Pca2_1 HfO2 (101) slab in vacuum (8 cation layers), polar direction c, strained -1.5% along both in-plane directions, no surface passivation by r2SCAN+rVV10 (remark: not checked against measurements; it may have no barrier to the lower form; only metastable) => layer-averaged bond length for cation layer 1 (layer 1 at the positive polar face) 2.029 Å, layer-averaged bond length for cation layer 2 (layer 1 at the positive polar face) 2.132 Å, layer-averaged bond length for cation layer 3 (layer 1 at the positive polar face) 2.103 Å, layer-averaged bond length for cation layer 4 (layer 1 at the positive polar face) 2.120 Å, layer-averaged bond length for cation layer 5 (layer 1 at the positive polar face) 2.111 Å, layer-averaged bond length for cation layer 6 (layer 1 at the positive polar face) 2.111 Å